First-principles data

Mn on Ga's site next to Sc on Ga's site in wurtzite GaN (P63mc) (charge +1, spin 3/2, about Cs symmetry, nucleus: Mn with 4 N at 1.85 to 1.96 Å, part of the defect and with the most spin) was studied in r²SCAN on HSE06 geometries (remark: not checked against measurements), where its nuclear quadrupole coupling constant of ⁵⁵Mn equals -74.2 MHz.